Task: estimate the HSE result for Te on O's site in monoclinic HfO2 (P21/c) (charge -1, spin 1/2, on the O site with 3 Hf at a mean 2.08 Å, about C1 symmetry, nucleus: Hf with 7 O at 2.05 to 2.28 Å, 5.45 Å from the atom with the most spin).
Answer: ∫(ρ↑ − ρ↓) dV over the atom's Voronoi cell 0.005 electrons and N_d↑ − N_d↓ in the atom's PAW sphere 0.004 electrons

Q: What does r2SCAN-D4/SMD//B3LYP-D4 give for the wet-etch step in which HF in water breaks the In-P bond of the InP cluster model In(OH)2(H2O)-PH2 (4 further explicit waters, etchant at 1 mol/L, an alternative to the lowest path found, a path on which the metal first binds the new group) (remark: this method missed its lab check; the metal has fewer neighbors than in many solids, so may react far more easily than its film; the metal may hold too few waters; ωB97M-V's barriers on metals are below measured ones)?
A: The Gibbs free energy barrier at 25 °C (largest rise from the reactants or any preceding minimum) is 78.4 kJ mol⁻¹.

Q: What does r²SCAN give for an O atom (bonded to 3 Ga at 1.83 to 1.95 Å) (the 3rd highest in coupling of 3 such) in a-InGaO (In:Ga = 1:5) (defect-free, quenched sample 7) (remark: such values missed their lab check; a learned potential made the glass)?
A: The ¹⁷O quadrupole coupling constant (C_Q) is 4.47 MHz and the quadrupole asymmetry parameter η is 0.36.

Task: estimate the PBEsol ΔSCF on r2SCAN+rVV10 geometries result for an N atom (bonded to H, N and C; donating an H bond to O) of intact adsorbed benzotriazole on pristine (101) facet of anatase TiO2 (coverage 0.86 per nm²) (remark: not checked against measurements).
Answer: core-level N 1s binding-energy shift (relative to N bonded to H, C and N in gaseous benzotriazole) -0.74 eV

Task: estimate the ωB97M-V/SMD//B3LYP-D4 result for the second transition state in the aqueous cleavage of the Si-N bond of Si(NHSiH3)F2-NHSiH3 (a cluster model of silicon nitride) by two HF (3 further explicit waters, etchant at 1 mol/L, its parts already together, associative path; at this point: H transfer).
Answer: WBI(Si–N_leaving) 0.63, intrinsic atomic orbital (IAO) charge on the Si center 1.91 e and partial charge on the leaving nitrogen from intrinsic atomic orbital analysis -1.09 e

Q: What does HSE give for Si incorporated on the Al sublattice adjacent to Zr incorporated on the Al sublattice in AlN (aluminum nitride) (charge +1, spin 1/2, about C1 symmetry, nucleus: Si with 4 N at 1.73 to 1.79 Å, part of the defect, 3.25 Å from the atom with the most spin) (remark: the isotropic part lacks core polarization)?
A: The isotropic HFCC of ²⁹Si is -34.5 MHz and the anisotropic ²⁹Si hyperfine constant b (A∥ = a + 2b) is -1.89 MHz.

Task: estimate the DD-PBE0 result for V_O–2H complex in low-density a-InGaZnO4 (4.75 g/cm³) (mean over sites) (remark: a learned potential made the glass; not checked against measurements).
Answer: ΔE per H for filling the vacancy from H2(g), q = 0 (empty) → 0 (filled), E_F = E_CBM (negative = favorable) 0.05 eV

Task: estimate the r²SCAN result for K migration by the vacancy mechanism in Hf (P63/mmc) (on Hf's site, paired with a vacancy of Hf).
Answer: magnetic moment of K at the transition state 0.01 Bohr magnetons, relaxation volume at the saddle point 0.6 Å³ and nearest potassium-hafnium distance at the transition state 3.09 Å

Task: estimate the ωB97M-V/SMD//B3LYP-D4 result for the aqueous cleavage of the Sn-O bond of Sn(OH)3-OSn(OH)3 (a cluster model of SnO2) by H3PO4 (2 further explicit waters, etchant at 1 mol/L, a path on which the metal first binds the new group) (remark: this method missed its lab check; rough, as its top isn't a saddle; the metal has fewer neighbors than in many solids, so may react far more easily than its film; the metal may hold too few waters; ωB97M-V's barriers on metals are below measured ones; forms with a further bridge, which can be much lower, were left out).
Answer: Gibbs free energy barrier at 25 °C (largest rise from the reactants or any preceding minimum) 52.0 kJ mol⁻¹ and decadic logarithm of the Eyring–Polanyi rate per bond in s⁻¹ at 25 °C with etchant at 1 mol dm⁻³ 3.7

Task: estimate the transition-state theory on HSE06-D3(BJ)//r2SCAN+rVV10 result for the reaction O-VOCl2* + NH3 → O-VOCl(NH2)* + HCl (co-reactant's ligand exchange; following O-H* + VOCl3 → O-VOCl2* + HCl; the grafted V is bonded to one O of the surface) on α-cristobalite SiO2(101) with 4.9 single silanols per nm² (1.63 nm² cell) (remark: r2SCAN+rVV10 missed its lab check on barriers; the products lie above the transition state).
Answer: log10 of the rate constant in s⁻¹ from the adsorbed state at 300 °C 5.3 and log10 of the rate constant in s⁻¹ from the adsorbed state at 400 °C 6.4

Task: estimate the HSE result for Ga on Si's site near the interface of amorphous SiO2 on amorphous InGaZnO4 (1.8 Å into the amorphous SiO2 from interface 2, at a site bonded to 4 O) (remark: one site in one model; a metastable level; involves a charge at which the stack's own anions bond to each other; not converged with the cell's size; this method missed its lab check).
Answer: ε(+1/0) − E_VBM, a-InGaZnO4 0.93 eV, E_CBM(a-InGaZnO4) − ε(+1/0) 1.69 eV, ε(+1/0) − E_VBM, a-SiO2 1.98 eV and E_CBM(a-SiO2) − ε(+1/0) 5.50 eV

Task: estimate the HSE result for F on O's site next to N on O's site in alpha-Al2O3 (R-3c) (charge -1, spin 1/2, about C1 symmetry, nucleus: O with 4 Al at 1.82 to 2.11 Å, 2.11 Å from the atom with the most spin) (remark: this charge is never the stable one).
Answer: principal component of A(¹⁷O) with the smallest absolute value -84.1 MHz, intermediate-magnitude principal value of the ¹⁷O hyperfine tensor -84.5 MHz, principal component of A(¹⁷O) with the largest absolute value -100 MHz and core-polarization contribution to the ¹⁷O isotropic hyperfine coupling constant 2.57 MHz

Q: What does r2SCAN+rVV10 give for a C atom (in C8H24HfN4; bonded to 3 H and N; C-N 1.44 Å; one of 6 alike) of reacted Hf(NMe2)4 (turned into C8H24ClHfN4 (with Cl from the slab, on Si)) on Si0.5Ge0.5(100)-(2×1), with one Cl on each dimer atom (coverage 0.82 per nm²) (remark: one random arrangement of the alloy; other products may be lower)?
A: The smallest bond length d(C–H) is 1.09 Å, the max. C-H bond distance is 1.10 Å and the vertical position with respect to the top non-H surface atom prior to adsorption is 3.5 Å.

Task: estimate the RPBE on r2SCAN geometries result for a recoiling Ga atom in GaN (P63mc) (wurtzite structure, bonded to 4 N, 192-atom cell at 0 K, kicked about 3° off [0001], 3° from pointing at a bonded neighbour, on a line that passes 0.1 Å from the N atom 1.9 Å ahead, one trajectory after a recoil of 42.8 eV) (remark: not checked against measurements).
Answer: highest potential energy of any trajectory frame, referenced to the ideal crystal 31.60 eV

Task: estimate the PBEsol + non-self-consistent spin-orbit coupling on rescaled r2SCAN geometries result for a freestanding 1.35 nm thick membrane with (100) surface orientation, made of cubic HfN (hafnium nitride) (Fm-3m) (6 atomic layers).
Answer: N(E_F) 0.235 states/(eV atom)

Task: estimate the HSE06 (relaxed in HSE06) result for F-doped amorphous In-Zn-O (one F_O, In:Zn = 1:1) (at an O site originally bonded to Zn at 1.96 Å, In at 2.02 Å, In at 2.14 Å) (remark: a learned potential made the glass; not checked against measurements; one site in one model).
Answer: Fermi level, counted upwards from the conduction band minimum, at which the ion takes two electrons and parts into a neutral O vacancy and a distant ion (charge +1) 0.78 eV